DFT results

trigonal RuTi2NbN4 (P3m1) was studied in DFT-HSE06 (remark: doubtful: it includes the strain energy of another functional's geometry), where its enthalpy of formation equals -0.96 eV atom⁻¹.

tetragonal SnCdAgNaS4 (I-4) was studied in DFT-PBEsol, where its enthalpy of formation equals -0.56 eV atom⁻¹.

Within rMS-RPBEl, Ca2SeTe (P-6m2) is found to have an enthalpy of formation of -1.71 eV atom⁻¹.

orthorhombic B5As2Sb3 (Imm2) was studied in PET-OMat-S (machine-learned potential), where its enthalpy of formation equals 0.27 eV atom⁻¹.

hexagonal Mo2VWS8 (P-6m2) was studied in r²SCAN+D3(BJ), where its enthalpy of formation equals -1.06 eV atom⁻¹.

Within DFT (LDA), monoclinic Ga3Cu6SrBa2 (C2/m) (remark: doubtful: it includes the strain energy of another functional's geometry) is found to have an enthalpy of formation of -0.21 eV atom⁻¹.

Within RPA@r²SCAN, cubic IrGe2 (Fm-3m) is found to have an enthalpy of formation of -0.16 eV atom⁻¹.

half-Heusler YPdSb (F-43m) was studied in DFT-r2SCAN, where its enthalpy of formation equals -1.26 eV atom⁻¹.

monoclinic HfAg2Cs2Se2S2 (C2) was studied in DFT (LDA) (remark: doubtful: it includes the strain energy of another functional's geometry), where its enthalpy of formation equals -1.04 eV atom⁻¹.

K2Li2ZrTe4 (C222) was studied in optB88-vdW, where its enthalpy of formation equals -1.07 eV atom⁻¹.

Within DFT-PBEsol, orthorhombic AuPtRhSc (Pmmm) is found to have an enthalpy of formation of -0.81 eV atom⁻¹.

monoclinic ZnAg2GeS3Te (Cm) was studied in DFT-HSE06, where its enthalpy of formation equals -0.39 eV atom⁻¹.

In3AlPAs3 (Cm) was studied in DFT-HSE06, where its enthalpy of formation equals -0.41 eV atom⁻¹.

Within DFT-PBEsol, rhombohedral ordered Na0.5Cs0.5SrCl3 (R3) is found to have an enthalpy of formation of -2.28 eV atom⁻¹.

rhombohedral Sn3S3Se2Te (R3) was studied in SCAN+rVV10, where its enthalpy of formation equals -0.34 eV atom⁻¹.

hexagonal Zn2Ti3Zr3Si (P-62m) was studied in DFT-r2SCAN, where its enthalpy of formation equals -0.38 eV atom⁻¹.

rhombohedral ordered In0.75Al0.25As0.25Sb0.75 (R3m) was studied in DFT-HSE06, where its enthalpy of formation equals -0.25 eV atom⁻¹.

Within r²SCAN+rVV10, orthorhombic Cu3Ca2 (Immm) is found to have an enthalpy of formation of -0.08 eV atom⁻¹.

Within r²SCAN+D3(BJ), monoclinic ordered Zr0.5Ti0.5O2Br2 (C2) is found to have an enthalpy of formation of -1.72 eV atom⁻¹.

Within DFT-PBEsol, rhombohedral NiAlF6 (R-3) is found to have an enthalpy of formation of -2.48 eV atom⁻¹.

Within mBEEF, Ir2ZnGa (P4/mmm) is found to have an enthalpy of formation of -0.35 eV atom⁻¹.

Within DFT-HSE06, Ni6InSb (P-6m2) (remark: doubtful: it includes the strain energy of another functional's geometry) is found to have an enthalpy of formation of -0.11 eV atom⁻¹.

W3MoN4 (Pm) was studied in DFT-r2SCAN, where its enthalpy of formation equals -0.15 eV atom⁻¹.

cubic AuSrBaP (F-43m) was studied in PBEsol+D3(BJ), where its enthalpy of formation equals -0.96 eV atom⁻¹.

Within DFT-PBEsol, PbHg7SSe7 (P3m1) is found to have an enthalpy of formation of -0.20 eV atom⁻¹.

Within RPA@r²SCAN, rhombohedral PdSrH6 (R-3m) is found to have an enthalpy of formation of -0.23 eV atom⁻¹.

Pt2Co3 (R-3m) was studied in optB88-vdW (remark: doubtful: it includes the strain energy of another functional's geometry), where its enthalpy of formation equals 0.03 eV atom⁻¹.

KIn2Cu3P2 (R-3m) was studied in PET-OMAD-S (machine-learned potential), where its enthalpy of formation equals -0.05 eV atom⁻¹.

Within DFT-r2SCAN, Ti2MoAl (Ama2) is found to have an enthalpy of formation of -0.27 eV atom⁻¹.

Within DFT-HSE06, tetragonal Ga2CdTi (P4/mmm) is found to have an enthalpy of formation of -0.24 eV atom⁻¹.

Within DFT-r2SCAN, tetragonal Ni2Co5Mn (I4/mmm) is found to have an enthalpy of formation of -0.06 eV atom⁻¹.

LaRu2AsP (I4mm) was studied in DFT-r2SCAN, where its enthalpy of formation equals -1.02 eV atom⁻¹.